Calculated properties

formula  space group  functional  result
CsRb2Sn2F7  C2/m  r²SCAN  occupation n_5p per Cs atom 5.9; barycentre of the filled part of the Cs 5p band referenced to the valence band edge Ev -7.80 eV; occupation n_4p per Rb atom 6.0; barycentre of the filled part of the Rb 4p band referenced to the valence band edge Ev -10.41 eV; occupation n_5s per Sn atom 1.6; barycentre of the filled part of the Sn 5s band referenced to the valence band edge Ev -3.65 eV
Ga2Te5  No. 87  r2SCAN+rVV10  occupation n_4s per Ga atom 1.2; barycentre of the filled part of the Ga 4s band referenced to the valence band edge Ev -6.62 eV; occupation n_4p per Ga atom 1.9; occupation n_5s per Te atom 1.8; barycentre of the filled part of the Te 5s band referenced to the valence band edge Ev -10.69 eV; occupation n_5p per Te atom 4.1
SnPd7  No. 225  r²SCAN  occupation n_4d per Pd atom 9.3; occupied Pd 4d band center relative to the Fermi level -2.53 eV; occupation n_5s per Sn atom 1.3; occupied Sn 5s band center relative to the Fermi level -8.00 eV; occupation n_5p per Sn atom 2.4; occupied Sn 5p band center relative to the Fermi level -4.24 eV
Re3U2Si5  No. 128  r²SCAN  occupation n_6d per U atom 3.0; occupied U 6d band center relative to the Fermi level -3.51 eV; occupation n_5f per U atom 2.9; occupied U 5f band center relative to the Fermi level -0.79 eV; occupation n_5d per Re atom 6.1; occupied Re 5d band center relative to the Fermi level -2.98 eV
Hf2BaF10  No. 15  r²SCAN  occupation n_5p per Ba atom 6.0; barycentre of the filled part of the Ba 5p band referenced to the valence band edge Ev -8.15 eV; occupation n_5d per Hf atom 1.4; barycentre of the filled part of the Hf 5d band referenced to the valence band edge Ev -2.73 eV; occupation n_2p per F atom 5.6; barycentre of the filled part of the F 2p band referenced to the valence band edge Ev -1.56 eV
Ga2CuY  No. 65  r²SCAN  occupation n_4d per Y atom 2.0; occupied Y 4d band center relative to the Fermi level -2.20 eV; occupation n_3d per Cu atom 9.7; occupied Cu 3d band center relative to the Fermi level -3.61 eV; occupation n_4s per Ga atom 1.1; occupied Ga 4s band center relative to the Fermi level -6.82 eV
LaRhAl2  Cmcm  r²SCAN  occupation n_5d per La atom 2.1; occupied La 5d band center relative to the Fermi level -2.56 eV; occupation n_4f per La atom 0.2; occupied La 4f band center relative to the Fermi level -1.82 eV; occupation n_4d per Rh atom 8.4; occupied Rh 4d band center relative to the Fermi level -2.97 eV
C4H16N10O6S  No. 2  r2SCAN+rVV10  occupation n_2p per C atom 1.9; barycentre of the filled part of the C 2p band referenced to the valence band edge Ev -7.31 eV; occupation n_1s per H atom 0.4; barycentre of the filled part of the H 1s band referenced to the valence band edge Ev -8.55 eV; occupation n_2p per O atom 4.9; barycentre of the filled part of the O 2p band referenced to the valence band edge Ev -4.45 eV
Gd2O2BrCl  No. 99  r2SCAN+rVV10  occupation n_5d per Gd atom 1.2; barycentre of the filled part of the Gd 5d band referenced to the valence band edge Ev -2.31 eV; occupation n_4f per Gd atom 7.1; barycentre of the filled part of the Gd 4f band referenced to the valence band edge Ev -2.49 eV; occupation n_2p per O atom 4.8; barycentre of the filled part of the O 2p band referenced to the valence band edge Ev -1.68 eV
GaPtV2  No. 123  r²SCAN  occupation n_4p per Ga atom 2.6; occupied Ga 4p band center relative to the Fermi level -3.59 eV
Rh14FeMg  No. 123  r²SCAN  occupation n_3d per Fe atom 6.4; occupied Fe 3d band center relative to the Fermi level -3.66 eV; occupation n_4d per Rh atom 8.2; occupied Rh 4d band center relative to the Fermi level -2.95 eV
SnAgSe2  No. 123  r²SCAN  occupation n_4d per Ag atom 9.8; occupied Ag 4d band center relative to the Fermi level -3.72 eV; occupation n_5s per Sn atom 1.7; occupied Sn 5s band center relative to the Fermi level -6.39 eV; occupation n_5p per Sn atom 1.9; occupation n_4p per Se atom 4.6
Ni2La5Te  No. 140  r²SCAN  occupation n_5d per La atom 2.3; occupied La 5d band center relative to the Fermi level -1.71 eV; occupation n_4f per La atom 0.2; occupied La 4f band center relative to the Fermi level -1.40 eV; occupation n_3d per Ni atom 8.8; occupied Ni 3d band center relative to the Fermi level -2.05 eV
MnZr3Si2  No. 62  r²SCAN  occupation n_4d per Zr atom 3.2; occupied Zr 4d band center relative to the Fermi level -2.00 eV; occupation n_3d per Mn atom 5.7; occupied Mn 3d band center relative to the Fermi level -2.66 eV; occupation n_3p per Si atom 3.1; occupied Si 3p band center relative to the Fermi level -3.05 eV
VPdF6  No. 2  r2SCAN+U  occupation n_4d per Pd atom 8.2; barycentre of the filled part of the Pd 4d band referenced to the valence band edge Ev -1.95 eV; occupation n_3d per V atom 2.7; barycentre of the filled part of the V 3d band referenced to the valence band edge Ev -4.05 eV; occupation n_2p per F atom 5.5; barycentre of the filled part of the F 2p band referenced to the valence band edge Ev -4.33 eV
SnAlCu6  No. 25  r²SCAN  occupation n_3d per Cu atom 9.8; occupied Cu 3d band center relative to the Fermi level -3.40 eV; occupation n_3p per Al atom 2.9; occupied Al 3p band center relative to the Fermi level -3.81 eV; occupation n_5s per Sn atom 1.5; occupied Sn 5s band center relative to the Fermi level -8.25 eV
Pb2NaKBr6  No. 146  r2SCAN+rVV10  occupation n_3p per K atom 6.0; barycentre of the filled part of the K 3p band referenced to the valence band edge Ev -12.49 eV; occupation n_6s per Pb atom 2.0; barycentre of the filled part of the Pb 6s band referenced to the valence band edge Ev -6.71 eV; occupation n_6p per Pb atom 1.4; occupation n_4p per Br atom 5.5
CoNdAsO  No. 129  r²SCAN  occupation n_5d per Nd atom 1.5; occupied Nd 5d band center relative to the Fermi level -4.36 eV; occupation n_3d per Co atom 8.0; occupied Co 3d band center relative to the Fermi level -1.92 eV; occupation n_4s per As atom 1.6; occupied As 4s band center relative to the Fermi level -11.82 eV
C14H20N2O2S  No. 4  r2SCAN+rVV10  occupation n_2p per C atom 2.9; barycentre of the filled part of the C 2p band referenced to the valence band edge Ev -4.25 eV; occupation n_1s per H atom 0.7; barycentre of the filled part of the H 1s band referenced to the valence band edge Ev -5.01 eV; occupation n_2p per O atom 4.8; barycentre of the filled part of the O 2p band referenced to the valence band edge Ev -3.21 eV
SnNi2Hf2  No. 136  r²SCAN  occupation n_5d per Hf atom 3.2; occupied Hf 5d band center relative to the Fermi level -2.65 eV; occupation n_3d per Ni atom 8.8; occupied Ni 3d band center relative to the Fermi level -2.31 eV; occupation n_5s per Sn atom 1.3; occupied Sn 5s band center relative to the Fermi level -8.48 eV
Ta4WIr5  P4/mmm  r²SCAN  occupation n_5d per Ta atom 4.0; occupied Ta 5d band center relative to the Fermi level -2.90 eV; occupation n_5d per W atom 4.9; occupied W 5d band center relative to the Fermi level -3.23 eV; occupation n_5d per Ir atom 7.9; occupied Ir 5d band center relative to the Fermi level -3.44 eV
PtBaSi4  No. 12  r²SCAN  occupation n_5p per Ba atom 5.9; occupied Ba 5p band center relative to the Fermi level -13.44 eV; occupation n_5d per Pt atom 9.0; occupied Pt 5d band center relative to the Fermi level -4.27 eV; occupation n_3p per Si atom 2.9; occupied Si 3p band center relative to the Fermi level -4.13 eV
Be2ZnTe3  No. 9  r²SCAN  occupation n_3d per Zn atom 10; barycentre of the filled part of the Zn 3d band referenced to the valence band edge Ev -6.91 eV; occupation n_5s per Te atom 1.6; barycentre of the filled part of the Te 5s band referenced to the valence band edge Ev -11.19 eV; occupation n_5p per Te atom 4.4; barycentre of the filled part of the Te 5p band referenced to the valence band edge Ev -2.67 eV
AlZnAg6  No. 123  r²SCAN  occupation n_4d per Ag atom 9.8; occupied Ag 4d band center relative to the Fermi level -5.18 eV; occupation n_3d per Zn atom 10; occupied Zn 3d band center relative to the Fermi level -7.70 eV; occupation n_3p per Al atom 2.7; occupied Al 3p band center relative to the Fermi level -3.51 eV
AlPd5P  No. 123  r²SCAN  occupation n_4d per Pd atom 9.2; occupied Pd 4d band center relative to the Fermi level -3.46 eV; occupation n_3p per Al atom 2.0; occupied Al 3p band center relative to the Fermi level -4.11 eV; occupation n_3p per P atom 3.5; occupied P 3p band center relative to the Fermi level -5.41 eV
ScYTe2  No. 160  r2SCAN+rVV10  occupation n_5p per Te atom 4.6; occupied Te 5p band center relative to the Fermi level -4.43 eV
PuCdCl6  No. 12  r2SCAN+rVV10  occupation n_4d per Cd atom 10; barycentre of the filled part of the Cd 4d band referenced to the valence band edge Ev -6.99 eV; occupation n_6d per Pu atom 2.2; occupation n_5f per Pu atom 4.9; barycentre of the filled part of the Pu 5f band referenced to the valence band edge Ev -1.12 eV; occupation n_3p per Cl atom 5.4
Rh5Al2Si  Pbam  r²SCAN  occupation n_4d per Rh atom 8.4; occupied Rh 4d band center relative to the Fermi level -2.90 eV; occupation n_3p per Al atom 2.0; occupied Al 3p band center relative to the Fermi level -4.14 eV; occupation n_3p per Si atom 2.6; occupied Si 3p band center relative to the Fermi level -4.60 eV
Ni2Fe3SnP6O24  No. 146  r2SCAN+U  occupation n_5p per Sn atom 0.9; occupied Sn 5p band center relative to the Fermi level -6.02 eV; occupation n_3p per P atom 1.0; occupied P 3p band center relative to the Fermi level -5.18 eV; occupation n_2p per O atom 5.1; occupied O 2p band center relative to the Fermi level -2.99 eV
C9H10BF4NO2  No. 2  r2SCAN+rVV10  occupation n_2p per O atom 4.7; barycentre of the filled part of the O 2p band referenced to the valence band edge Ev -4.03 eV; occupation n_2p per N atom 3.9; barycentre of the filled part of the N 2p band referenced to the valence band edge Ev -7.92 eV; occupation n_2p per F atom 5.6; barycentre of the filled part of the F 2p band referenced to the valence band edge Ev -4.64 eV
ErS2  No. 129  r²SCAN  occupation n_5d per Er atom 1.9; occupation n_3p per S atom 4.5; occupied S 3p band center relative to the Fermi level -3.60 eV
FeHgCl14  No. 5  r2SCAN+rVV10  occupation n_5d per Hg atom 9.9; barycentre of the filled part of the Hg 5d band referenced to the valence band edge Ev -5.75 eV; occupation n_3d per Fe atom 6.0; barycentre of the filled part of the Fe 3d band referenced to the valence band edge Ev -3.81 eV; occupation n_3p per Cl atom 5.2; barycentre of the filled part of the Cl 3p band referenced to the valence band edge Ev -2.12 eV